Calculations on aqueous [Pb(HO2)(OH)(H2O)2] (distorted seesaw, singlet, ligand bound by 1 O, protonated at O; ligand, in any protonation state: peroxide) with B3LYP-D4/C-PCM with no outer waters yield a highest harmonic frequency of 3828 1/cm.
Calculations on [MoOF2(OH)(H2O)2](aq) (spin-1/2, in a distorted octahedral environment) with B3LYP-D4/C-PCM with no outer waters (remark: a structure keeps a stray imaginary mode) yield a highest harmonic frequency of 3835 1/cm.
With B3LYP-D4/C-PCM with no outer waters, we obtain for [Co(C3H4N2)2(H2O)4]²⁺ dissolved in water (octahedral, quartet, ligand bound by 2 ring N, protonated at ring N ×2; ligand, in any protonation state: pyrazole) a highest harmonic frequency of 3830 1/cm.
Calculations on [Cu(OH)(H2O)5]²⁺ dissolved in water (octahedral triplet, two unpaired electrons) with B3LYP-D4/C-PCM with no outer waters (remark: a ligand is largely a radical, so the oxidation state is only formal) yield a highest harmonic frequency of 3838 1/cm.
With B3LYP-D4/C-PCM with no outer waters, we obtain for [Ti(OH)3(H2O)3]+ in aqueous media (singlet state, distorted octahedral geometry) a highest harmonic frequency of 3826 1/cm.
Calculations on [Cu(C2F3O2)(H2O)3](aq) (distorted tetrahedral, singlet, ligand bound by 1 carboxyl O; ligand, in any protonation state: trifluoroacetate) with B3LYP-D4/C-PCM with no outer waters yield a highest harmonic frequency of 3836 1/cm.
Calculations on [TaO(OH)5]²⁻(aq) (octahedral, S = 0) with B3LYP-D4/C-PCM with no outer waters yield a highest harmonic frequency of 3825 1/cm.
With B3LYP-D4/C-PCM with no outer waters, we obtain for CrOF5⁻ (aq) (octahedral, S = 0) a highest harmonic frequency of 1047 1/cm.
With B3LYP-D4/C-PCM with no outer waters, we obtain for MoO2F3(H2O)⁻ (aq) (singlet state, distorted octahedral geometry) a highest harmonic frequency of 3834 1/cm.
Calculations on the C4H4NO2 monoanion in an aqueous medium (singlet; ligand, in any protonation state: succinimidate) with B3LYP-D4/C-PCM with no outer waters yield a highest harmonic frequency of 3117 1/cm.
With B3LYP-D4/C-PCM with no outer waters, we obtain for Cu(C4H5NO4)(H2O)⁻ (aq) (T-shaped, singlet, ligand bound by 1 amine N and 1 carboxyl O; ligand, in any protonation state: L-aspartate) a highest harmonic frequency of 3822 1/cm.
With B3LYP-D4/C-PCM with no outer waters, we obtain for C5H8O2 in water (singlet, protonated at C; ligand, in any protonation state: acetylacetonate) a highest harmonic frequency of 3164 1/cm.